Calculated properties

[r2SCAN] Zn_Ti at the (131) twin boundary in C54 TiSi2, substituting on the most compressed Ti site, one solute atom per 0.73 nm², with a the shortest axis and c the longest (remark: not checked against measurements): E_seg vs. substitutional solute in bulk TiSi2 (E_seg < 0: segregation favored) = 0.26 eV
[r²SCAN+rVV10] one Ir adatom at the A step of Re(0001), the step with a square microfacet (remark: this method missed its lab check on barriers): upper-terrace diffusion barrier (hopping) = 0.652 eV, diffusion barrier for hopping along the lower step edge = 1.383 eV, barrier for adatom descent by rolling over the step edge, from the upper-edge site = 1.028 eV, step-edge (Ehrlich–Schwoebel) barrier for interlayer hopping, descent saddle minus terrace saddle = 0.088 eV, step-edge exchange barrier for downward transport, referenced to the adatom at the upper edge = 0.704 eV, E_ES (exchange), descent saddle relative to terrace saddle = -0.236 eV
[rev-vdW-DF2] reaction AlH(Me-amd)* → AlH* + Me-amd* on Al/Cu-terminated η2-CuAl(001) (axes b < c < a), Me-amd: N,N'-dimethylacetamidinate (remark: this method missed its lab check): activation barrier relative to the adsorbed reactant = 0.80 eV
[r2SCAN] indium monophosphide [#216], ordered As-for-P substitution (1 per 8 P sites), neutral In8P7As cell of symmetry F-43m, in shear on (111) along [11-2], other stresses relaxed: strain perpendicular to the slip plane at a shear strain of 1.4% = 0.0 %, strain perpendicular to the slip plane at a shear strain of 3.5% = 0.0 %, strain perpendicular to the slip plane at a shear strain of 7% = 0.0 %, strain perpendicular to the slip plane at a shear strain of 10.5% = 0.0 %, strain perpendicular to the slip plane at a shear strain of 14% = -0.1 %, strain perpendicular to the slip plane at a shear strain of 17.5% = -0.2 %
[PBEsol + non-self-consistent spin-orbit coupling on rescaled r²SCAN geometries] gold dialuminide [#225], freestanding 1.06 nm thick membrane with (110) surface orientation, made, 5 atomic layers: electronic density of states at the Fermi energy, N(E_F) = 0.385 states/(eV atom)
[binary-encounter-Bethe (BEB) theory on G0W0 levels//ωB97X-D3(BJ)] gaseous c-C4F8O, name: octafluorotetrahydrofuran (remark: not checked against measurements): σ_ion (total, electron impact, 15 eV) = 0.102 Å², σ_ion (total, electron impact, 20 eV) = 1.51 Å², σ_ion (total, electron impact, 30 eV) = 6.09 Å², σ_ion (total, electron impact, 50 eV) = 11.8 Å², σ_ion (total, electron impact, 70 eV) = 14.4 Å², σ_ion (total, electron impact, 100 eV) = 15.7 Å²
[r2SCAN] non-crystalline In–Ga–Zn oxide with [In]:[Ga]:[Zn] = 1:4:1, O atom (bonded to 2 Ga and 1 Zn; 3.77 Å from the defect) at an O vacancy holding two H (charge +2; as one H on metal and a hydroxyl; the missing O was bonded to 2 Ga and 1 Zn; nearest metals Ga at 1.9 Å, Ga at 2.2 Å, Zn at 2.6 Å, Ga at 3.0 Å and Ga at 3.6 Å) (remark: not checked against measurements; a learned potential made the glass; without the cell's charged background, about 0.2 eV higher per unit of positive charge; with the core hole its sign may differ): initial-state contribution to the O 1s binding energy shift from the average over O atoms in the defect-free film = -0.23 eV, O 1s binding energy shift in the initial-state approximation, relative to the same atom without the defect = 0.02 eV
[PBEsol on r²SCAN+rVV10 geometries] a free-standing (001) film of 6 cation layers cut from antipolar orthorhombic (Pbca) ZrO2, indexed on a 10.1 × 5.3 × 5.1 Å cell, bare, doped with 1 Al for Zr and 1 interstitial H per 53 Å² cell, dopants in the second cation layer (remark: not checked against measurements; includes a lasting rearrangement of the host): solution energy E_sol of Al from corundum and H2O, with release of monoclinic ZrO2 = -0.224 eV per Al, doping-induced change in the vacuum level difference (dopant-side surface minus opposite surface) = 1.11 eV
[r²SCAN on HSE06 geometries] 4H-carborundum, Ca atom occupying a Si lattice site, 4H polytype, charge +1, spin 3/2, on the quasi-cubic site of Si, about Cs symmetry, nucleus: C with 3 Si at 1.83 to 1.85 Å and 1 Ca at 2.24 Å, 3.65 Å from the atom with the most spin, mean of 2 alike (remark: a state with opposed spins is lower; the ground state is unsure; in a test radical the isotropic part was over 25% off the all-electron value): ¹³C Fermi contact term a = 19.9 MHz, b(¹³C) (where A∥ = a + 2b) = 13.6 MHz
[B3LYP-D4/C-PCM] first transition state in the aqueous cleavage of the B-O bond of B(OH)2-OPO(OH)2 (a cluster model of borophosphosilicate glass) by H3PO4, 3 further explicit waters, etchant at 1 mol/L, associative path; at this point: B-O forms and 2 H transfers: B(central)–O(leaving) bond length = 1.416 Å, imag. freq. (abs. value) = 202 cm⁻¹, forming B–O bond distance = 1.991 Å, angle between the forming bond and the leaving-group bond = 102 deg
[ωB97M-V/SMD//B3LYP-D4] Zr–O bond cleavage in Zr(OH)2F-OZr(OH)3 (a cluster model of ZrO2) by H2O2 in aqueous solution with the reagent's O–O bond left intact, 3 further explicit waters, etchant at 1 mol/L, a path on which the metal first binds the new group (remark: this method missed its lab check; the change with temperature is unreliable; the metal has fewer neighbors than in many solids, so may react far more easily than its film; the metal may hold too few waters; ωB97M-V's barriers on metals are below measured ones; forms with a further bridge, which can be much lower, were left out): Gibbs energy of activation at 80 °C taken as the largest increase from the reactants or any preceding minimum = 58.9 kJ/mol, log10 of the per-bond transition state theory rate in s⁻¹ at 80 °C in 1 M etchant = 4.2
[r²SCAN+rVV10] bare β-Ga2O3 (010) surface, S atom (bonded to H and C, and to Ga of the surface; donating an H bond to O) of intact adsorbed EtSH, coverage 0.73 per nm² (remark: the surface is metastable, as it has a lower form; at best metastable, as a reacted form is lower): r(S-H) = 1.38 Å, r(S-C) = 1.83 Å, S–Ga bond length to the surface = 2.38 Å, donated H-bond length (H···O) = 1.78 Å, Δz above the uppermost heavy atom of the adsorbate-free surface = 1.9 Å
[r²SCAN-D4//ωB97X-D3(BJ)] gas-phase formation of Ta(CH3O)2I3 and HI from Ta(CH3O)I4 and CH3OH by protonolysis (remark: the same calculation in ωB97M-V missed its lab check on activation energies): ΔH‡ (298 K, singlet path, vs. separated reactants) = -18.9 kJ/mol
[LAK on r²SCAN geometries] non-crystalline In–Ga–Zn oxide with [In]:[Ga]:[Zn] = 1:3:6, Zn atom (bonded to 4 O at 2.00 to 2.19 Å), defect-free, quenched sample 5 (remark: such values missed their lab check; a learned potential made the glass): C_Q(⁶⁷Zn) = 19.6 MHz
[HSE06 on r²SCAN geometries] amorphous ternary oxide containing indium and gallium in a mole ratio of 1 to 5, O atom (bonded to 1 In and 2 Ga; 2.76 Å from the defect) at an O vacancy holding one H (charge +1; as H on metal; the missing O was bonded to 1 In and 2 Ga; nearest metals Ga at 1.6 Å, In at 2.3 Å, Ga at 2.7 Å, Ga at 2.9 Å and Ga at 3.2 Å) (remark: such values missed their lab check; a learned potential made the glass; includes a lasting rearrangement of the glass): C_Q(¹⁷O) = -4.92 MHz
[r2SCAN] Pmc21 MgZnO2 doped with 1.3×10^21 cm^-3 Hf on Zn sites (6.25% substitution), ordered alloy, periodic array of neutral dopants, at the undoped r2SCAN lattice (remark: not checked against measurements): average relative lattice constant change expected on relaxing the supercell = 0.657 %, relative change in the a lattice constant if the cell were allowed to relax = 0.125 %, free-cell lattice strain along b = 0.139 %, c-axis lattice strain upon cell relaxation = 1.706 %, dopant lattice expansion coefficient β = (Δa/a)/N = 4.96 Å3, calculated lattice-strain contribution to the doping-induced band gap change = -0.083 eV